Computed values

- Si(100)-(2×1), with one F on each dimer atom, one impact of a neutral 5 eV F atom, incident along the normal, on a line that passes 1.31 Å from Si 2.5 Å below the top and 0.63 Å from Si 3.9 Å below the top, slab at 0 K, depths below the host's highest atom, negative above it: r2SCAN molecular dynamics (remark: one trajectory, not a mean) potential energy change at 50.8 fs -2.26 eV, potential energy change at 58.3 fs -1.73 eV, potential energy change at 68.8 fs -0.01 eV, potential energy change at 87.8 fs 1.15 eV, potential energy change at 175.2 fs 0.18 eV, potential energy change at 259.2 fs 0.67 eV
- aminated monoclinic HfO2(001), with 3.8 bridging NH2 and 3.8 bridging OH per nm², after adding 3.8 HF per nm², one impact of a neutral 50 eV Ar atom, incident along the normal, on a line that passes 0.12 Å from F 0.3 Å above the top and 1.94 Å from Hf 0.8 Å below the top, slab at 0 K, depths below the host's highest atom, negative above it: r2SCAN molecular dynamics (remark: the total energy wasn't well conserved; one trajectory, not a mean) potential energy change at 191.6 fs 19.38 eV, potential energy change at 313.1 fs 16.47 eV
- amorphous Si3N4 with NH2 and NH (rearranged configuration), one impact of a neutral 25 eV He atom, normally incident, aimed 1.12 Å from N at depth 4.2 Å and 0.41 Å from Si at depth 5.2 Å, substrate temperature 0 K, depths relative to the highest substrate atom, negative above it: r2SCAN molecular dynamics (remark: the pseudopotentials make the closest collision's repulsion too low; one trajectory, not a mean; a learned potential made the glass) potential energy change at 11.7 fs 2.28 eV, potential energy change at 13.7 fs 6.32 eV, potential energy change at 17 fs 13.87 eV, potential energy change at 21.9 fs 6.48 eV, potential energy change at 31.2 fs 8.29 eV, potential energy change at 44 fs 6.48 eV
- AlN (10-10) bearing one OH on every topmost Al atom and one H on every topmost N atom, recoil ejection of Al(OH) from the surface, 15.55 eV center-of-mass recoil of Al(OH) along the outward normal, with its Al atom 2.16 Å below the highest atom and 3 Al-N bonds to the substrate, cell area 0.93 nm², T = 0 K, one trajectory: r2SCAN molecular dynamics potential energy change at 79.76 fs 12.28 eV, potential energy change at 104.53 fs 11.02 eV